Computed values

With r2SCAN, we obtain for monoclinic B4In2PSb5 (Cm) an average distance from the B site to its 4 nearest neighbors of 2.327 Å.